First-principles data

Compound & Symmetry & Case & Method & Remark & Result \\
\hline
F loss from adsorbed MoNF$_{4}$ to give MoNF$_{3}$* and F* on β-Mo$_{2}$N(001) with Mo/N termination & - & - & rev-vdW-DF2 & this method puts whole depositions too far uphill & reaction energy at infinite separation of the adsorbed species -0.57 eV \\
bare Co(0001) & - & surface Co atom (bonded to H and 9 Co; level with the adsorbate-free surface's top heavy atom; one of 2 alike) beside reacted RuCp2 (split into C10H9Ru (on Co) and H (on Co)), coverage 1.19 per nm² & r2SCAN ΔSCF on r2SCAN+rVV10 geometries & its lab check passed, but had no case like this; its calibration, in a metal, may not carry over; other products may be lower; about the mean of a spin-split line & binding energy of the Co 2p3/2 photoemission line (zero at the Fermi level, calibrated using one measured line) 778.36 eV \\
W at the Σ5 (210)[001] symmetric tilt grain boundary in fcc Rh & - & substituting on the most open Rh site, one solute atom per 0.81 nm² & DFT-r2SCAN & this method missed its lab check & segregation energy from substitutional solution in bulk rhodium (negative when the solute is bound) 0.52 eV \\
gas-phase dissociative electron attachment e⁻ + GaMe2(NCO) → GaMe(NCO)⁻ + CH3 & - & - & ωB97M-V//ωB97X-D3(BJ) & not checked against measurements & minimum energy thermochemically required for the reaction at 0 K 1.25 eV \\
rearranged OH-bearing amorphous Al$_{2}$O$_{3}$ surface at an adsorbed HCl coverage of 1.8 nm⁻² & - & reaction HCl(g) → HCl(surface, split or whole), 1.11 nm² cell & rev-vdW-DF2//r2SCAN+rVV10 & not checked against measurements; a rebuilt layer, which a real surface needn't reach; one patch of a glass that a learned potential made & avg. reaction energy, zero to current coverage -1.20 eV; average reaction energy from 0.9 per nm² to this coverage -1.28 eV \\
hydrogen-passivated Si$_{0.5}$Ge$_{0.5}$(100)-2×1 surface (one H on each dimer atom) & - & surface Si atom (bonded to Si and 2 Ge, and to O of the adsorbate; level with the adsorbate-free surface's top heavy atom) beside reacted tBuCOOH (turned into C5H11O2 (with H from the slab, on Si)), coverage 0.82 per nm² & PBEsol ΔSCF on r2SCAN+rVV10 geometries & one random arrangement of the alloy; other products may be lower & binding energy E$_{b}$ of the silicon 2p3/2 level with respect to the vacuum level of the surface without adsorbates (calibrated to one measured line) 104.84 eV; binding energy offset of the silicon 2p3/2 photoemission peak from the substrate's own peak 0.76 eV \\
isolated neutral Sb–Tl diatomic system & - & lowest electronic state found, head-on collision, by centre-of-mass energy & scalar-relativistic r2SCAN & not checked against measurements; lacks spin-orbit coupling, which matters here & r$_{min}$ at 1 eV 2.178 Å; r$_{min}$ at 3 eV 2.036 Å; r$_{min}$ at 10 eV 1.809 Å; r$_{min}$ at 30 eV 1.565 Å; r$_{min}$ at 100 eV 1.286 Å \\
CoSi$_{2}$(111) (bare, Si-Co-Si termination) & - & surface Co atom (bonded to 7 Si, and to Hf of the adsorbate; 0.6 Å below the adsorbate-free surface's top heavy atom; one of 3 alike) beside reacted HfCl4 (split into Cl3Hf (on Co and Si) and Cl (on Co and Si)), coverage 0.91 per nm² & PBEsol ΔSCF on r2SCAN+rVV10 geometries & its lab check passed, but had no case like this; its calibration, in a metal, may not carry over; other products may be lower & binding energy of the Co 2p3/2 photoemission line (zero at the Fermi level, calibrated using one measured line) 778.48 eV \\
GaN (gallium mononitride) & - & phosphorus–nitrogen complex (P$_\text{N}$–N$_\text{i}$), in its lowest form at each charge & DFT-HSE06 & not checked against measurements & (0/-1) charge transition level above the VBM at -1.5% hydrostatic volume change 2.866 eV; (0/-1) charge transition level above the VBM at +1.5% hydrostatic volume change 2.829 eV; thermodynamic transition level ε(0/-1) relative to the valence band maximum under -2% biaxial strain in the (001) plane 2.825 eV; thermodynamic transition level ε(0/-1) relative to the valence band maximum under +2% biaxial strain in the (001) plane 2.668 eV; (0/-1) charge transition level above the VBM at -1% strain under uniaxial stress along [100], most favorable defect orientation 2.829 eV; (0/-1) charge transition level above the VBM at +1% strain under uniaxial stress along [100], most favorable defect orientation 2.820 eV \\
gas-phase reaction MoCl5(NiPr2) → MoCl5 + NiPr2 & - & - & a collision-limit estimate on r2SCAN-D4//PBE0-D3(BJ) & not checked against measurements; the program warned about an electronic state & log10 of the upper limit to the high-pressure-limit rate constant (s⁻¹) at 200 °C 7.4; log10 of the upper limit to the high-pressure-limit rate constant (s⁻¹) at 300 °C 9.6; log10 of the upper limit to the high-pressure-limit rate constant (s⁻¹) at 400 °C 11.2 \\
NiAs-type SnCu & - & r2SCAN structure & HSE06 + Boltzmann transport with a constant mean free path & the same calculation in r2SCAN missed its lab check & Hall carrier concentration n$_{H}$ at 295 K (from the magnitude of the mean R$_{H}$) 10.7 ×10²² cm⁻³; μ$_{Hall}$/ℓ (T = 295 K, MFP ℓ in nm) 0.643 cm²/(V s) \\
HfSi$_{2}$ (hafnium disilicide) & Cmcm & complex of one Si atom on an Hf site and one Hf vacancy & PBEsol + transition-state theory with r2SCAN vibrations & the same calculation in r2SCAN missed its lab check on diffusion in compounds; a lower path may exist & log10 of the defect diffusion coefficient along the c axis in cm²/s at 300 °C -33.7 \\
gas-phase ion-pair formation e⁻ + HfCp2(OMe)2 → HfCp2(OMe)⁺ + OCH3⁻ + e⁻ & - & - & B2GP-PLYP-D3(BJ)//ωB97X-D3(BJ) & not checked against measurements & minimum energy thermochemically required for the reaction at 0 K 8.27 eV \\
formation of CH$_{3}$COOH and Si(OH)(GeH$_{3}$)$_{2}$(SiH$_{3}$) from CH$_{3}$C(O)OOH and SiH(GeH$_{3}$)$_{2}$(SiH$_{3}$) in aqueous solution & - & undissociated molecules at 1 mol/L in pure water, no explicit solvent & ωB97M-V/C-PCM//B3LYP-D4 & checked against only a few measurements & Gibbs free energy of reaction at 25 °C -394.2 kJ mol⁻¹ \\
wz-Ga$_{0.75}$Sc$_{0.25}$N with a cation-site Lu concentration of 2.08% & - & stress-free, one quasi-random Ga35Sc12LuN48 cell, lowest unconstrained path found for polarization reversal in 48 formula units & r2SCAN+rVV10 & not checked against measurements & polarisation switching barrier 90.7 meV per formula unit \\
bulk HfF4 & C2/c & etch reaction HfF4(s) + CH3CN(g) → HfF4(CH3CN)(g) & r2SCAN+rVV10 & - & ΔE$_{rxn}$ per atom removed (overall reaction) 1.87 eV \\